orthorhombic TiMo₃S₆Se₂ (Pmm2, orthorhombic), neutral point defect V_{Se}, 48-atom supercell, referenced to the pure elements
functional: r2SCAN+D3(BJ)
formation energy: 3.03 eV

VMo3Ga2C2 (P3m1), neutral Ga-on-V antisite, 32-atom cell, from the pure elements
functional: OFR2
remark: doubtful: it includes the strain energy of another functional's geometry
formation energy: 2.72 eV

Fe2SSe (P4mm), neutral Fe vacancy, 32-atom cell, from the pure elements
functional: r2SCAN+rVV10
remark: doubtful: it includes the strain energy of another functional's geometry
formation energy: 0.46 eV

GeNb2SiSb2 (P-4m2), neutral Ge interstitial, 24-atom cell, from the pure elements
functional: r2SCAN+SOC
formation energy: 5.30 eV

monoclinic Sn₆Ge₇Si₃ (Pm, monoclinic), neutral point defect V_{Ge} (site 2 of 7), 32-atom supercell, referenced to the pure elements
functional: LDA
remark: doubtful: it includes the strain energy of another functional's geometry
formation energy: 2.19 eV

cubic LaPd₃S₄ (Pm3̄n, cubic), neutral point defect S_{Pd}, 32-atom supercell, referenced to the pure elements
functional: HSE06
remark: doubtful: it includes the strain energy of another functional's geometry
formation energy: 2.46 eV

orthorhombic Al₆P₂As₃Sb (Pmm2, orthorhombic), neutral point defect V_{P} (site 2 of 2), 24-atom supercell, referenced to the pure elements
functional: PBEsol
formation energy: 3.86 eV

trigonal MoCrC (P3m1, trigonal), neutral point defect Crᵢ, 27-atom supercell, referenced to the pure elements
functional: r2SCAN+rVV10
remark: doubtful: it includes the strain energy of another functional's geometry
formation energy: 4.86 eV